Simulation summary

an In dangling bond (backed by two As and one O) with Si in place of the In near the interface of HfO2 on In-terminated InAs(001), 0.2 Å into the InAs from interface 1, the upper cation-terminated (001) face of InAs against HfO2 by r2SCAN (remark: one site in one model; shallow levels aren't counted) -> stable charge across the gap of InAs 1 e